{"formula": "AlCo", "sg": "Pm3̄m", "case": "B at a vacancy trap on the Al sublattice, B adjacent to 8 Co and 6 Al", "xc": "RPBE on rescaled r2SCAN geometries", "remark": "not checked against measurements; run without spin, though r2SCAN would give the crystal moments", "binding energy of interstitial boron to the vacancy excluding ZPE (positive for attraction) [eV]": 3.77, "B–vacancy binding energy (relative to interstitial B, positive for attraction, with r2SCAN ZPE correction) [eV]": 3.87}
{"formula": "bare (110) face of tungsten", "case": "MoO2Cl2 adsorbed on a full inhibitor layer of butanal (bound by butanal → C4H7O* + ½ H2; 4.0 per nm²), 1.48 nm² supercell", "xc": "rev-vdW-DF2//r2SCAN+rVV10", "remark": "not checked against measurements", "molecular E_ads, negative for exothermic adsorption [eV]": -1.10}
{"formula": "the aqueous cleavage of the Al-O bond of Al(OH)2(H2O)-OAl(OH)2(H2O) (a cluster model of Al2O3) by oxalic acid", "case": "3 further explicit waters, etchant at 1 mol/L, a path on which the metal first binds the new group", "xc": "ωB97M-V/SMD//B3LYP-D4", "remark": "this method missed its lab check; the change with temperature is unreliable; the metal has fewer neighbors than in many solids, so may react far more easily than its film; the metal may hold too few waters; ωB97M-V's barriers on metals are below measured ones; forms with a further bridge, which can be much lower, were left out", "Gibbs free energy barrier at 80 °C (largest rise from the reactants or any preceding minimum) [kJ/mol]": 80.2, "lg(k/s⁻¹) per bond from Eyring theory at 80 °C and c(etchant) = 1 mol/L": 1.0}
{"formula": "Ta₃P", "sg": "P4₂/nbc", "xc": "optB88-vdW//rev-vdW-DF2", "remark": "not checked against measurements", "harmonic Gibbs free energy of formation at 200 °C from solid Ta and black phosphorus [eV atom⁻¹]": -0.536, "harmonic Gibbs free energy of formation at 300 °C from solid Ta and black phosphorus [eV atom⁻¹]": -0.531, "harmonic Gibbs free energy of formation at 400 °C from solid Ta and black phosphorus [eV atom⁻¹]": -0.526}
{"formula": "In/F co-substituted TiO₂ (α-PbO₂ type, 8 f.u., 1 In replacing Ti and 1 F replacing O)", "case": "most stable of the configurations tested, unstressed, P1 space group", "xc": "r2SCAN+rVV10", "remark": "not checked against measurements; the α-PbO2-type cell's phonons weren't tested", "smallest lattice constant [Å]": 4.592, "second-longest unit-cell edge [Å]": 4.945, "longest lattice parameter [Å]": 5.566, "V_cell/Z [Å^3]": 31.60, "maximum deviation of the atoms from their ideal crystallographic positions [Å]": 0.21}
{"formula": "Al-doped rutile TiO₂ with 2 Al replacing Ti and 1 O vacancy per 16 formula units", "case": "lowest arrangement found, (100) film at -2% biaxial strain, space group Cm, the ideal rutile cell's axes, single domain at 0 K and fixed strain", "xc": "r2SCAN+rVV10 with PBEsol's Born charges and ε∞", "remark": "this method missed its lab check; the rutile cell can't hold a distortion that may lower it; undoped rutile TiO2 comes out much too soft", "mean zero-frequency dielectric permittivity ε(0)": 103, "static dielectric constant εs normal to the film plane": 79.7, "static dielectric constant along a": 80.0, "static εr along b": 63.8, "static relative permittivity along the c axis": 166}
{"formula": "amorphous SiO₂ with F (rearranged, 0.7 HF adsorbed per nm²)", "case": "1.45 nm² surface cell", "xc": "rev-vdW-DF2//r2SCAN+rVV10", "remark": "a rebuilt layer, which a real surface needn't reach; one patch of a glass that a learned potential made", "change in the vacuum level from the unmodified surface, with potentials aligned deep in the slab [eV]": -0.23}
{"formula": "gaseous PtBr2(CO)", "case": "name: dibromo(carbonyl)platinum", "xc": "binary-encounter-Bethe (BEB) theory on Hartree-Fock orbitals with an ωB97M-V threshold", "remark": "not checked against measurements; Hartree-Fock's electronic state may differ from DFT's", "peak value of the total electron ionisation cross-section Q_ion [Å²]": 14.9, "incident electron energy at maximum ionization cross section [eV]": 72}
{"formula": "Ti + Ir system (two neutral atoms in free space)", "case": "most stable electronic state found within the spin-unrestricted approach", "xc": "scalar-relativistic r2SCAN", "expectation value of the total spin-squared operator S² at r = 1.3 Å": 0.75, "expectation value of the total spin-squared operator S² at r = 1.4 Å": 0.75, "expectation value of the total spin-squared operator S² at r = 1.5 Å": 0.75, "expectation value of the total spin-squared operator S² at r = 1.6 Å": 0.76, "expectation value of the total spin-squared operator S² at r = 1.8 Å": 0.77}
{"formula": "Al at the Σ11 (113)[1-10] symmetric tilt grain boundary in fcc Cu", "case": "one solute atom per 0.85 nm²", "xc": "DFT (PBEsol)", "remark": "the same calculation in r2SCAN missed its lab check", "energy change on moving the solute from a substitutional site in bulk Cu to the most stable segregation site [eV]": -0.12}
{"formula": "β-Si3N4(0001) with 6.0 NH2 and 6.0 NH per nm²", "case": "I atom (bonded to Hf; accepting 2 H bonds from N; one of 4 alike) of intact adsorbed HfI4, coverage 0.67 per nm²", "xc": "HSE06 ΔSCF on r2SCAN+rVV10 geometries", "remark": "its lab check passed, but had no case like this", "I 3d5/2 BE (vs. E_vac of the adsorbate-free surface, one-point calibration to experiment) [eV]": 623.44}
{"formula": "the gas-phase reaction Ru(C2H5)Cp(CO)2 + Si(OH)(NH2)3 → Ru(OSi(NH2)3)(C2H5)(CO)2 + CpH", "case": "second reactant: a molecular model of a silanol on nitride; surface modeled: silicon nitride", "xc": "ωB97X-D3(BJ)", "length of the new hydrogen–carbon bond in the second reaction product [Å]": 1.11, "H-C Mayer BO (bond formed, product 2)": 0.92}